Simulation summary

According to transition-state theory on r²SCAN+rVV10, the reaction OH* + BuNH2 → C4H10N* + H2O (BuNH2 = butylamine) on a-Al2O3 with a surface OH coverage of 7.2 per nm² (supercell area 1.11 nm², p_gas = 10 Pa) (remark: this method missed its lab check on sticking probabilities; one patch of a glass that a learned potential made; the slab has a lower form) has a Arrhenius activation energy of the reaction from the adsorbed state (250 °C) of 1.55 eV, a log10 of the prefactor of the reaction from the adsorbed state in s⁻¹ (250 °C) of 12.9, a log10 of the rate constant of the reaction from the adsorbed state in s⁻¹ (250 °C) of -2.1, a log10 of the reverse rate constant in s⁻¹ (250 °C) of 10.1 and a log10 of the reaction probability per collision (250 °C) of -6.2.
According to RPBE//rev-vdW-DF2, CHCHCHCHC* → CCHCHCHC* + H* on Ru(10-15) has an activation barrier from the adsorbed reactant of 0.07 eV.
According to scalar-relativistic r²SCAN, an isolated pair of neutral Ge and Cd atoms (lowest electronic state found, positive if the Cd end is positive) has a dipole moment (0.3 Å apart) of -1.43 D, a dipole moment (0.4 Å apart) of -1.89 D, a dipole moment (0.45 Å apart) of -1.75 D, a dipole moment (0.5 Å apart) of -1.02 D, a dipole moment (0.6 Å apart) of -1.66 D and a dipole moment (0.7 Å apart) of -1.86 D.
According to B3LYP-D4/C-PCM, the third transition state in the aqueous cleavage of the Hf-O bond of Hf(OH)3-OHf(OH)3 (a cluster model of HfO2) by HO2⁻ (keeping its O-O bond) (3 further explicit waters, etchant at 1 mol/L, a path on which the metal first binds the new group; at this point: Hf-O breaks) has a Hf-O distance (bond to the leaving group) of 3.183 Å and a magnitude of the imaginary frequency of 79 cm-1.
At the HSE06 ΔSCF on r²SCAN geometries level, an O atom (neighbours Ga at 1.80 Å (which has 4 O), Zn at 1.92 Å (4 O), Zn at 1.93 Å (5 O)) in amorphous Ga-Zn mixed oxide with a molar Ga-to-Zn ratio of 2:1 (defect-free, melt-quenched sample 2) (remark: not checked against measurements; a learned potential made the glass) shows a core-level O 1s binding-energy shift (relative to its element's mean in the defect-free film) of -0.65 eV.
At the PBEsol + transition-state theory with r²SCAN vibrations level, a vacancy on the palladium sublattice in PdAl [P2_13] (remark: the same calculation in r2SCAN missed its lab check on diffusion in compounds) shows a log10 of the defect's own diffusion coefficient in cm²/s at 300 °C of -18.8.
At the HSE06+rVV10 on r²SCAN+rVV10 geometries level, GaS monolayer, free-standing, with one top-side S point vacancy and one Bi atom (remark: not checked against measurements; may not be converged) shows a barrier to pass through the sheet from where it lands (from above) of 4.36 eV and a barrier to pass through the sheet from where it lands (from below) of 1.88 eV.
At the HISS + transition-state theory with r²SCAN prefactors level, H interstitial in 3:2:1 (In:Ga:Zn) amorphous In-Ga-Zn oxide (sample #6, 174 atoms) (remark: a learned potential made the glass; the activation energy is too high, to judge by measurements) shows a log10 of the defect's diffusivity in cm²/s (charge +1, at 100 °C) of -20.8, a log10 of the defect's diffusivity in cm²/s (charge +1, at 200 °C) of -16.6, a log10 of the defect's diffusivity in cm²/s (charge +1, at 300 °C) of -13.9 and a log10 of the defect's diffusivity in cm²/s (charge +1, at 400 °C) of -12.0.
According to PBE0-D3(BJ)//ωB97X-D3(BJ), gaseous IrF3(OH) (name: trifluoro(hydroxo)iridium) (remark: not checked against measurements; includes a large, rough spin-orbit shift) has a vertical ionization energy of 11.39 eV.
According to DFT-r2SCAN, an extra Al atom in OSG (SiCOH) in which one quarter of the bridges are CH2 (charge +3 e, most stable site in each amorphous cell, cell-averaged) (remark: this method missed its lab check; the glass is a bond-switching model) has a distance from Al to its nearest atom of 1.81 Å.
At the ωB97M-V//ωB97X-D3(BJ) level, the gas-phase dissociation Ge(OEt)2⁺ (rearranged) → Ge(OEt)⁺ + OEt (remark: not checked against measurements; a structure keeps a stray imaginary mode) shows a dissociation energy at 0 K of 1.64 eV.
According to ωB97M-V//r²SCAN+rVV10, the reaction TiCl3* + F* + HCl(g) → TiCl4* + HF(g) at a top Ti atom (originally bonded to 4 O and 2 F) on fluorinated anatase TiO2(101), with 10.3 F per nm² (1.16 nm² slab cell) (remark: not checked against measurements; a state may be metastable) has a reaction energy of the ligand's uptake of 0.32 eV.
According to scalar-relativistic LDA, a neutral Rb atom interacting with a neutral Sb atom in vacuum (zero of energy at infinitely separated atoms, lowest electronic state obtained) (remark: not checked against measurements) has an interaction energy (1.3 Å apart) of 72.64 eV, an interaction energy (1.4 Å apart) of 49.96 eV, an interaction energy (1.5 Å apart) of 34.27 eV, an interaction energy (1.6 Å apart) of 23.43 eV, an interaction energy (1.8 Å apart) of 10.80 eV and an interaction energy (2 Å apart) of 4.804 eV.
At the r²SCAN+rVV10//rev-vdW-DF2 level, C2H4 adsorbed on the N-terminated (10-11) surface of ε-TaN (remark: the same calculation in rev-vdW-DF2 missed its lab check on binding energies) shows a harmonic free energy of adsorption at 10 Pa (200 °C) of -1.15 eV, a harmonic free energy of adsorption at 10 Pa (300 °C) of -0.90 eV and a harmonic free energy of adsorption at 10 Pa (400 °C) of -0.66 eV.
According to DFT-PBEsol, aluminum-doped tetragonal HfO2 (space group P42/nmc) with Al on 6.25% of its cation sites and compensating vacancies on 1.56% of its O sites (coherent with the (111) plane of the polar phase at -3% biaxial strain, in its own most stable orientation, one SQS supercell (Hf30Al2O63)) (remark: the same calculation in r2SCAN+rVV10 missed its lab check; the tetragonal cell is distorted, and is tetragonal only on average) has a mean static permittivity (at fixed strain) of 21.6, a static permittivity normal to the film (at fixed strain, with its fourfold axis at about 55° to the film's normal) of 20.7, a lowest principal static permittivity (at fixed strain) of 17.6, a middle principal static permittivity (at fixed strain) of 20.8 and a highest principal static permittivity (at fixed strain) of 26.3.
At the DD-PBE0 on HSE06 geometries level, a defect pair of substitutional nitrogen on the oxygen site and substitutional lithium on the zinc site in indium gallium zinc oxide (InGaZnO4) [P2/m] (Ga and Zn ordered in rows, charge +1, spin 1/2, on the O site with 2 Ga and 2 Zn at a mean 2.03 Å, about C1 symmetry, nucleus: Ga with 4 O at 1.87 to 2.06 Å and 1 N at 2.10 Å, 2.1 Å from the atom with the most spin) (remark: this charge is never the stable one) shows a quadrupole coupling eQVzz/h of ⁶⁹Ga of 19.8 MHz and a net spin on the atom (in its Voronoi cell) of 0.012 electrons.
According to r²SCAN+rVV10//rev-vdW-DF2, CH3C(CH3)N* → CH3C(CH2)N* + H* on Ni(111) (remark: not checked against measurements) has a reaction energy (each species adsorbed separately) of 0.15 eV.
At the DD-r²SCAN level, substitutional rhodium on the hafnium site in monoclinic hafnium(IV) oxide (charge-state-specific ground-state geometry) (remark: the spin is unsure; not checked against measurements) shows a transition level above valence band (+1/0) of 1.24 eV, a pressure coefficient of the transition level's height above the valence band (+1/0) of -1 meV/GPa and a pressure coefficient of the transition level's depth below the conduction band (+1/0) of 9 meV/GPa.
According to LC-ωPBE-D3(BJ)/SMD//B3LYP-D4 with no outer waters and a literature proton hydration energy, the complexation equilibrium [NbOCl(OH)2(H2O)2] + H⁺ + Cl⁻ ⇌ [NbOCl2(OH)(H2O)2] + H2O in aqueous medium (remark: not checked against measurements, and ωB97M-V/SMD's mean absolute error on binding constants is 8.1 log units) has a log10 of the equilibrium constant at 25 °C of 6.6.
According to optB88-vdW//rev-vdW-DF2, the surface reaction IrF_ad → Ir_ad + F_ad on B/Ir(211) (B precoverage 16.4 atoms nm⁻²) (slab cell with a surface area of 1.09 nm²) (remark: the same calculation in rev-vdW-DF2 missed its lab check on clean surfaces' barriers; the saddle has no imaginary mode on a rigid slab; the surface itself rearranges) has an activation barrier from the adsorbed reactant of 0.40 eV and an energy of the transition state less that on the clean surface, both relative to the gas of -0.95 eV.
At the r²SCAN+rVV10 level, hexafluorobutadiene adsorbed on bare Si0.5Ge0.5(100), with buckled dimers (p(2×2)) (molecular adsorption, coverage 0.82 nm⁻²) (remark: one random arrangement of the alloy) shows a net Bader charge on the adsorbate of -1.18 e and a vacuum level shift on adsorption of 0.51 eV.
According to r²SCAN+rVV10, the reaction Ru(tmm)(CO)3 → Ru(tmm)(CO)2* + CO (Ru(tmm)(CO)3 = tricarbonyl(trimethylenemethane)ruthenium) at a full inhibitor layer of (dimethylamino)dimethyl(octyl)silane (bound by SiMe2(nOct)(NMe2) + H* → SiC10H23* + C2H7N; 0.7 per nm²) on SiOCH, modeled as methylated amorphous SiO2 with 2.8 Si-CH3 and 1.4 OH per nm² (in-plane cell area 1.45 nm²) (remark: one patch of a glass that a learned potential made; the slab may have a lower form) has a reacting Ru-O distance at the transition state of 2.85 Å and a reacting Ru-C distance at the transition state of 2.98 Å.
According to scalar-relativistic r²SCAN, a neutral Fe atom interacting with a neutral Tc atom in vacuum (lowest electronic state obtained, classical binary collision, repulsive part of the potential only, energy in the centre-of-mass frame) (remark: not checked against measurements) has a momentum-transfer cross section (at 100 eV) of 3.55 Å², a momentum-transfer cross section (at 300 eV) of 2.33 Å², a momentum-transfer cross section (at 1000 eV) of 1.35 Å² and a momentum-transfer cross section (at 3000 eV) of 0.722 Å².
At the DFT-HSE06 level, polar orthorhombic ZrO2 (space group Pca2_1) with 3.12% of the cations replaced by Y and 3.12% by Ta (zero stress, single Zr30YTaO64 SQS, single domain, axis 1 ∥ long axis, axis 3 ∥ P (fluorite reference)) (remark: not checked against measurements) shows a piezoelectric constant d33 of -1.7 pm/V, a piezoelectric constant d31 of -4.9 pm/V, a piezoelectric constant d32 of -2.4 pm/V, a piezoelectric constant d15 of -4.2 pm/V, a piezoelectric constant d24 of 7.4 pm/V and a piezoelectric constant d33,f of a clamped film (along c) of -3.69 pm/V.